[transition-state theory on ωB97M-V//PBE0-D3(BJ)] gas-phase reaction GaCp3 + H2O → GaCp2(OH) + CpH (remark: not checked against measurements; the barrier from the reactants' complex may be much higher): log10(k′/s⁻¹), with k′ the pseudo-first-order rate constant at 100 Pa co-reactant and 200 °C = 0.4, log10(k′/s⁻¹), with k′ the pseudo-first-order rate constant at 100 Pa co-reactant and 300 °C = 0.6, log10(k′/s⁻¹), with k′ the pseudo-first-order rate constant at 100 Pa co-reactant and 400 °C = 0.9
[transition-state theory on PBE0-D3(BJ)] gas-phase reaction Zn(OtBu)2 + HF → ZnF(OtBu) + tBuOH (remark: not checked against measurements; the saddle lies below the separated products; the reactants first form a complex; the barrier from the reactants' complex may be much higher): log10(k′/s⁻¹), with k′ the pseudo-first-order rate constant at 100 Pa co-reactant and 400 °C = 6.5
[transition-state theory on ωB97M-V//PBE0-D3(BJ)] gas-phase reaction Sc(dmap)3 + H2O → Sc(OH)(dmap)2 + Hdmap, dmap: 1-dimethylamino-2-propoxo (remark: not checked against measurements; the saddle lies below the separated products; the reactants first form a complex; the barrier from the reactants' complex may be much higher): log10(k′/s⁻¹), with k′ the pseudo-first-order rate constant at 100 Pa co-reactant and 200 °C = 3.6, log10(k′/s⁻¹), with k′ the pseudo-first-order rate constant at 100 Pa co-reactant and 300 °C = 3.3, log10(k′/s⁻¹), with k′ the pseudo-first-order rate constant at 100 Pa co-reactant and 400 °C = 3.0
[transition-state theory on CCSD(T)//PBE0-D3(BJ)] the gas-phase reaction SiH2I2 + H2O → SiH2I(OH) + HI (remark: not checked against measurements; the barrier from the reactants' complex may be much higher): log10(k′/s⁻¹), with k′ the pseudo-first-order rate constant at 100 Pa co-reactant and 200 °C = -3.3, log10(k′/s⁻¹), with k′ the pseudo-first-order rate constant at 100 Pa co-reactant and 300 °C = -2.3, log10(k′/s⁻¹), with k′ the pseudo-first-order rate constant at 100 Pa co-reactant and 400 °C = -1.6
[transition-state theory on ωB97M-V//PBE0-D3(BJ)] gas-phase reaction Sr(Me-amd)2 + H2O → Sr(OH)(Me-amd) + HMe-amd, Me-amd: N,N'-dimethylacetamidinato (remark: not checked against measurements; the saddle lies below the separated products; the reactants first form a complex; the barrier from the reactants' complex may be much higher): log10(k′/s⁻¹), with k′ the pseudo-first-order rate constant at 100 Pa co-reactant and 200 °C = 5.7, log10(k′/s⁻¹), with k′ the pseudo-first-order rate constant at 100 Pa co-reactant and 300 °C = 6.4, log10(k′/s⁻¹), with k′ the pseudo-first-order rate constant at 100 Pa co-reactant and 400 °C = 6.8
[transition-state theory on PBE0-D3(BJ)] gas-phase reaction SiH2(NHtBu)2 + NH3 → SiH(NH2)(NHtBu)2 + H2 (remark: not checked against measurements; the barrier from the reactants' complex may be much higher): log10(k′/s⁻¹), with k′ the pseudo-first-order rate constant at 100 Pa co-reactant and 200 °C = -12.0, log10(k′/s⁻¹), with k′ the pseudo-first-order rate constant at 100 Pa co-reactant and 300 °C = -9.6, log10(k′/s⁻¹), with k′ the pseudo-first-order rate constant at 100 Pa co-reactant and 400 °C = -7.9
[transition-state theory on r2SCAN-D4//PBE0-D3(BJ)] the gas-phase reaction AlMeCl2 + HF → AlFCl2 + CH4 (remark: not checked against measurements; the reactants first form a complex; the barrier from the reactants' complex may be much higher): log10(k′/s⁻¹), with k′ the pseudo-first-order rate constant at 100 Pa co-reactant and 200 °C = 6.2, log10(k′/s⁻¹), with k′ the pseudo-first-order rate constant at 100 Pa co-reactant and 300 °C = 5.6, log10(k′/s⁻¹), with k′ the pseudo-first-order rate constant at 100 Pa co-reactant and 400 °C = 5.2
[transition-state theory on r2SCAN-D4//PBE0-D3(BJ)] gas-phase reaction Ta(NEt2)5 + HF → TaF(NEt2)4 + HNEt2 (remark: not checked against measurements; the barrier from the reactants' complex may be much higher): log10(k′/s⁻¹), with k′ the pseudo-first-order rate constant at 100 Pa co-reactant and 200 °C = 2.6, log10(k′/s⁻¹), with k′ the pseudo-first-order rate constant at 100 Pa co-reactant and 300 °C = 2.6, log10(k′/s⁻¹), with k′ the pseudo-first-order rate constant at 100 Pa co-reactant and 400 °C = 2.5
[transition-state theory on ωB97M-V//PBE0-D3(BJ)] gas-phase reaction ReO3Me + NH3 → ReO3(NH2) + CH4 (remark: not checked against measurements; the barrier from the reactants' complex may be much higher): log10(k′/s⁻¹), with k′ the pseudo-first-order rate constant at 100 Pa co-reactant and 200 °C = -17.0, log10(k′/s⁻¹), with k′ the pseudo-first-order rate constant at 100 Pa co-reactant and 300 °C = -13.5, log10(k′/s⁻¹), with k′ the pseudo-first-order rate constant at 100 Pa co-reactant and 400 °C = -11.1
[transition-state theory on CCSD(T)//ωB97M-V] the gas-phase reaction Ir(acac)(cod) + H2 → IrH(cod) + Hacac, acac: acetylacetonato, cod: 1,5-cyclooctadiene (remark: not checked against measurements; the saddle lies below the separated products; oxidative addition wasn't searched): log10(k′/s⁻¹), with k′ the pseudo-first-order rate constant at 100 Pa co-reactant and 200 °C = -10.2, log10(k′/s⁻¹), with k′ the pseudo-first-order rate constant at 100 Pa co-reactant and 300 °C = -6.5, log10(k′/s⁻¹), with k′ the pseudo-first-order rate constant at 100 Pa co-reactant and 400 °C = -4.7
[transition-state theory on ωB97M-V//PBE0-D3(BJ)] the gas-phase reaction TiCp2Me2 + SiH4 → TiCp2HMe + SiH3Me (remark: not checked against measurements): log10(k′/s⁻¹), with k′ the pseudo-first-order rate constant at 100 Pa co-reactant and 200 °C = -12.9, log10(k′/s⁻¹), with k′ the pseudo-first-order rate constant at 100 Pa co-reactant and 300 °C = -10.4, log10(k′/s⁻¹), with k′ the pseudo-first-order rate constant at 100 Pa co-reactant and 400 °C = -8.7
[transition-state theory on CCSD(T)//PBE0-D3(BJ)] gas-phase reaction ZnCl2 + HF → ZnFCl + HCl (remark: not checked against measurements; the saddle lies below the separated products; the barrier from the reactants' complex may be much higher): log10(k′/s⁻¹), with k′ the pseudo-first-order rate constant at 100 Pa co-reactant and 200 °C = 0.3, log10(k′/s⁻¹), with k′ the pseudo-first-order rate constant at 100 Pa co-reactant and 300 °C = 1.0, log10(k′/s⁻¹), with k′ the pseudo-first-order rate constant at 100 Pa co-reactant and 400 °C = 1.4
[transition-state theory on CCSD(T)//PBE0-D3(BJ)] gas-phase reaction Zn(OEt)2 + H2S → Zn(OEt)(SH) + EtOH (remark: not checked against measurements; the reactants first form a complex; the barrier from the reactants' complex may be much higher): log10(k′/s⁻¹), with k′ the pseudo-first-order rate constant at 100 Pa co-reactant and 200 °C = 4.0, log10(k′/s⁻¹), with k′ the pseudo-first-order rate constant at 100 Pa co-reactant and 300 °C = 3.7, log10(k′/s⁻¹), with k′ the pseudo-first-order rate constant at 100 Pa co-reactant and 400 °C = 3.5
[transition-state theory on CCSD(T)//PBE0-D3(BJ)] the gas-phase reaction Ir(EtCp)(chd) + NH3 → Ir(NH2)(chd) + EtCpH, chd: 1,3-cyclohexadiene (remark: not checked against measurements; the saddle lies below the separated products; the barrier from the reactants' complex may be much higher): log10(k′/s⁻¹), with k′ the pseudo-first-order rate constant at 100 Pa co-reactant and 200 °C = -16.7, log10(k′/s⁻¹), with k′ the pseudo-first-order rate constant at 100 Pa co-reactant and 300 °C = -13.4, log10(k′/s⁻¹), with k′ the pseudo-first-order rate constant at 100 Pa co-reactant and 400 °C = -11.1
[transition-state theory on PBE0-D3(BJ)] gas-phase reaction HfI4 + H2O → HfI3(OH) + HI (remark: not checked against measurements; the barrier from the reactants' complex may be much higher): log10(k′/s⁻¹), with k′ the pseudo-first-order rate constant at 100 Pa co-reactant and 200 °C = 1.3, log10(k′/s⁻¹), with k′ the pseudo-first-order rate constant at 100 Pa co-reactant and 300 °C = 1.7, log10(k′/s⁻¹), with k′ the pseudo-first-order rate constant at 100 Pa co-reactant and 400 °C = 2.0
[transition-state theory on PBE0-D3(BJ)] gas-phase reaction Si3H8 + HF → SiH2(SiH3)F + SiH4 (remark: not checked against measurements; the barrier from the reactants' complex may be much higher): log10(k′/s⁻¹), with k′ the pseudo-first-order rate constant at 100 Pa co-reactant and 200 °C = -12.6, log10(k′/s⁻¹), with k′ the pseudo-first-order rate constant at 100 Pa co-reactant and 300 °C = -9.9, log10(k′/s⁻¹), with k′ the pseudo-first-order rate constant at 100 Pa co-reactant and 400 °C = -7.9